{"compound": "bulk MgF2", "space_group": "P42/mnm", "system": "etch reaction MgF2(s) + 2 H2O(g) → Mg(OH)2(g) + 2 HF(g)", "method": "HSE06-D3(BJ)//r2SCAN+rVV10", "remark": "only r2SCAN+rVV10 has a lab check's verdict", "overall reaction energy, normalized per atom removed [eV]": 5.56}
{"compound": "non-crystalline ZrF4", "system": "reaction Zr* + 4 F* + SiH4(g) → Zr vacancy + ZrHF3(g) + SiH3F(g) at a top Zr atom (originally bonded to 6 F), 1.39 nm² cell", "method": "ωB97M-V//r2SCAN+rVV10", "remark": "r2SCAN+rVV10 missed its lab check on which materials etch; one site of one small amorphous model", "overall reaction energy, normalized per atom removed [eV]": 3.98}
{"compound": "LaCl3(10-10) surface", "system": "reaction La* + 3 Cl* + 2 CH3OH(g) → La vacancy + LaCl(OCH3)2(g) + 2 HCl(g) at a top La atom (originally bonded to 8 Cl), 1.96 nm² cell", "method": "r2SCAN+rVV10", "remark": "this method missed its lab check on which materials etch", "overall reaction energy, normalized per atom removed [eV]": 5.97}
{"compound": "fivefold-coordinated site on the α-AlF3 (01-12) surface", "system": "reaction Al* + 3 F* + NMe3(g) → Al vacancy + AlF3(NMe3)(g) at a top Al atom (originally bonded to 5 F), 1.92 nm² cell", "method": "RPBE//r2SCAN+rVV10", "remark": "not checked against measurements", "overall reaction energy, normalized per atom removed [eV]": 1.73}
{"compound": "fivefold site of GaF3(01-12)", "system": "reaction Ga* + 3 F* + 2 H2O(g) → Ga vacancy + GaF(OH)2(g) + 2 HF(g) at a top Ga atom (originally bonded to 5 F), 2.01 nm² cell", "method": "rev-vdW-DF2//r2SCAN+rVV10", "remark": "r2SCAN+rVV10 missed its lab check on which materials etch", "overall reaction energy, normalized per atom removed [eV]": 4.07}
{"compound": "β-ZrF4(-111) surface", "system": "reaction Zr* + 4 F* + 4 Zn(C2H5)2(g) → Zr vacancy + Zr(C2H5)4(g) + 4 ZnF(C2H5)(g) at a top Zr atom (originally bonded to 6 F), 1.80 nm² cell", "method": "r2SCAN+rVV10", "remark": "this method missed its lab check on which materials etch", "overall reaction energy, normalized per atom removed [eV]": 7.76}
{"compound": "ScF3 (100) facet at its site of sixfold coordination", "system": "reaction Sc* + 3 F* + 3 SiI4(g) → Sc vacancy + ScI3(g) + 3 SiFI3(g) at a top Sc atom (originally bonded to 6 F), 1.62 nm² cell", "method": "RPBE//r2SCAN+rVV10", "remark": "r2SCAN+rVV10 missed its lab check on which materials etch; includes a rearrangement of the surface; the vacancy's form may be peculiar to r2SCAN+rVV10", "overall reaction energy, normalized per atom removed [eV]": 3.52}